Crystal  Symmetry  Theory  Spin polarization of the current (negative for minority spin) [%]  Smallest unscreened plasma frequency for any polarisation direction [eV]  Largest principal plasma frequency [eV]  ρλ [10⁻¹⁶ Ω m²]  ρ × λ (best axis) [10⁻¹⁶ Ω m²]  ρλ along the worst axis [10⁻¹⁶ Ω m²]
Ga2InNi3  #191  r2SCAN  0.00  3.24  8.21  11.6  5.8  23.7